Calculated properties

Formula; Space group; System; Theory; Result
B3 aluminium antimonide; -; (111) in-plane biaxial strain of -2%; PET-OMat-S+D3(BJ) (machine-learned potential); "energy relative to the unstrained cell 8.591 meV/atom; mean in-plane stress, positive in tension -2.441 GPa"
ordered BeSe0.5Te0.5; I-42d, no. 122; (100) in-plane biaxial strain of +0.75%; OFR2; "energy relative to the unstrained cell 0.788 meV/atom; mean in-plane stress, positive in tension 0.882 GPa"
ordered Si0.25Ge0.75; R3m, no. 160; (0001) in-plane biaxial strain of -1.5%; r2SCAN+rVV10; "energy relative to the unstrained cell 6.293 meV/atom; mean in-plane stress, positive in tension -3.159 GPa"
ordered In0.75Al0.25P0.75Sb0.25; R3m, no. 160; sheared by +3.38% between the [0001] and [11-20] axes; BEEF-vdW; "energy relative to the unstrained cell 2.408 meV/atom; shear stress 0.825 GPa"
Pb3SnSe3Te; R3m, no. 160; (0001) in-plane biaxial strain of -2%; PET-OMat-S (machine-learned potential); "energy relative to the unstrained cell 4.116 meV/atom; mean in-plane stress, positive in tension -1.095 GPa"
ordered Ga0.25Al0.75N; R-3m, no. 166; (0001) in-plane biaxial strain of -1%; TM; "energy relative to the unstrained cell 3.884 meV/atom; mean in-plane stress, positive in tension -7.012 GPa"
graphite (C); P63/mmc; +3.6% shear strain between [11-20] and [0001]; GFN1-xTB (tight binding); "energy relative to the unstrained cell 0.037 meV/atom; shear stress 0.045 GPa"
ordered Hg0.8Zn0.2S; I-4m2, no. 119; under uniaxial strain of +0.5% in the [100] direction; Hartree-Fock; "energy relative to the unstrained cell 0.133 meV/atom; uniaxial stress, positive in tension 0.324 GPa"
hexagonal-diamond germanium; P63/mmc, no. 194; [1-100] axis strained by +2%, remaining dimensions unchanged; rSCAN; "energy relative to the unstrained cell 3.845 meV/atom; uniaxial stress, positive in tension 2.814 GPa"
perovskite KMgF3; Pm-3m; +1.12% shear strain between [001] and [110]; GGA-PBEsol; "energy relative to the unstrained cell 0.198 meV/atom; shear stress 0.518 GPa"
ordered BiSbS1.5Te1.5; R-3m, no. 166; sheared by +2.25% between the [1-100] and [0001] axes; HSE06+D3(BJ); "energy relative to the unstrained cell 1.498 meV/atom; shear stress 0.792 GPa"
phenacite-type trigermanium tetranitride; -; sheared by +3.6% between the [1-100] and [11-20] axes; GGA-PBEsol; "energy relative to the unstrained cell 3.532 meV/atom; shear stress 2.548 GPa"
Ba2LaTaO6; R-3, no. 148; (0001) in-plane biaxial strain of -3%; vdW-DF2; "energy relative to the unstrained cell 20.23 meV/atom; mean in-plane stress, positive in tension -5.993 GPa"
chalcopyrite zinc tin diarsenide; -; (001) in-plane biaxial strain of +0.5%; PET-MAD-S 1.6 (machine-learned potential); "energy relative to the unstrained cell 0.332 meV/atom; mean in-plane stress, positive in tension 0.415 GPa"
2H-carborundum; -; (11-20) in-plane biaxial strain of +1.5%; Tersoff (force field); "energy relative to the unstrained cell 7.899 meV/atom; mean in-plane stress, positive in tension 8.144 GPa"
BaPdGe3; I4mm; -1% uniaxial strain along [110]; SevenNet-l3i5 (machine-learned potential); "energy relative to the unstrained cell 0.291 meV/atom; uniaxial stress, positive in tension -0.421 GPa"
In4Ga2As3Sb3; P3m1, no. 156; under uniaxial strain of +0.5% in the [1-100] direction; GGA-PBEsol; "energy relative to the unstrained cell 0.151 meV/atom; uniaxial stress, positive in tension 0.328 GPa"
ordered Zn2AsI0.5Br0.5; I-4, no. 82; (100) in-plane biaxial strain of -0.8%; GGA-PBEsol; "energy relative to the unstrained cell 0.510 meV/atom; mean in-plane stress, positive in tension -0.404 GPa"
LT-TiPtGe; -; (001) in-plane biaxial strain of +1.6%; r²SCAN; "energy relative to the unstrained cell 5.300 meV/atom; mean in-plane stress, positive in tension 3.110 GPa"
aluminum orthoniobate; Cmmm, no. 65; under biaxial strain of +2% in the (100) plane, other dimensions fixed; TM; "energy relative to the unstrained cell 14.36 meV/atom; mean in-plane stress, positive in tension 11.07 GPa"
Hf2SiO; P63/mmc, no. 194; (0001) in-plane biaxial strain of +1.5%; GGA-PBEsol; "energy relative to the unstrained cell 3.975 meV/atom; mean in-plane stress, positive in tension 2.720 GPa"
Ga3Al3TeSe2S3; P31m, no. 157; (0001) in-plane biaxial strain of -1%; PET-OMat-S+D3(BJ) (machine-learned potential); "energy relative to the unstrained cell 1.848 meV/atom; mean in-plane stress, positive in tension -1.237 GPa"
ordered In0.75Al0.25As0.5Sb0.5; Pmm2, no. 25; under uniaxial strain of +2% in the [010] direction; PET-OMAD-S (machine-learned potential); "energy relative to the unstrained cell 2.156 meV/atom; uniaxial stress, positive in tension 1.147 GPa"
ordered GaSe0.75S1.25; P1, no. 1; (001) in-plane biaxial strain of +1.2%; r²SCAN; "energy relative to the unstrained cell 1.115 meV/atom; mean in-plane stress, positive in tension 0.605 GPa"
YRu2GeSi; I4mm, no. 107; (001) in-plane biaxial strain of +2%; rMS-RPBEl; "energy relative to the unstrained cell 12.53 meV/atom; mean in-plane stress, positive in tension 5.795 GPa"
Cu2CdGeS2Se2; Fmm2, no. 42; (001) in-plane biaxial strain of -1.2%; SCAN+rVV10; "energy relative to the unstrained cell 2.105 meV/atom; mean in-plane stress, positive in tension -1.007 GPa"
GeSi5; P3m1, no. 156; (0001) in-plane biaxial strain of -2.25%; GGA-PBEsol; "energy relative to the unstrained cell 14.15 meV/atom; mean in-plane stress, positive in tension -5.090 GPa"
4H-stannic sulfide; -; under uniaxial strain of -2.4% in the [11-20] direction; r2SCAN+D3(BJ); "energy relative to the unstrained cell 5.599 meV/atom; uniaxial stress, positive in tension -3.271 GPa"
ordered Cd0.2Hg0.8Se0.2Te0.8; R3m, no. 160; (11-20) in-plane biaxial strain of +3%; GGA-PBEsol; "energy relative to the unstrained cell 12.16 meV/atom; mean in-plane stress, positive in tension 1.961 GPa"
W2Nb; Cmcm, no. 63; (100) in-plane biaxial strain of +2.4%; PET-OMAD-S (machine-learned potential); "energy relative to the unstrained cell 21.59 meV/atom; mean in-plane stress, positive in tension 8.884 GPa"
ordered Hg0.4Cd0.6S0.8Se0.2; R3m, no. 160; (0001) in-plane biaxial strain of +1%; r²SCAN; "energy relative to the unstrained cell 1.474 meV/atom; mean in-plane stress, positive in tension 0.891 GPa"
perovskite lanthanum indium oxide; -; under uniaxial strain of -2.25% in the [100] direction; GGA-PBEsol; "energy relative to the unstrained cell 3.319 meV/atom; uniaxial stress, positive in tension -3.334 GPa"